Calculated properties

InMoMg2O6 (#146), Ca_Mg center (site 1 of 2), site fraction 1/8 by PBEsol -> total spin moment ms of the cell 4 μB, maximum spin magnetic moment on a single atom 0.558 μB
SnZnSc2N4 (#6), neutral V_N center (next to 3 Sc and 1 Sn), 32-site supercell by LDA (remark: doubtful: the moment doesn't fit the electron count, so bands are partly filled on this k-mesh) -> total spin moment ms of the cell 0.778 μB, maximum spin magnetic moment on a single atom 0.119 μB
Cs3IrO4 (I4/mmm), Pt substituting for Ir, 1 in 4 by r²SCAN+rVV10 -> total spin moment ms of the cell 9 μB, maximum spin magnetic moment on a single atom 0.972 μB
GaMg2PN4 (#31), Cu_Mg center, 12.5% Cu doping by LDA -> total spin moment ms of the cell 1 μB, maximum spin magnetic moment on a single atom 0.425 μB